Calculated properties

[r2SCAN+rVV10] ScCdLiS3 (R-3m, rhombohedral): elastic shear modulus = 11 GPa, E = 29 GPa
[r²SCAN] Al2Ir4SrSi2 (I4/mmm, tetragonal): elastic shear modulus = 111 GPa, E = 272 GPa
[GGA-PBEsol] In2Be15Ge15N32 (P1, triclinic): elastic shear modulus = 133 GPa, E = 324 GPa
[GGA-PBEsol] NiZrAs (Pnma, orthorhombic): elastic shear modulus = 80 GPa, E = 209 GPa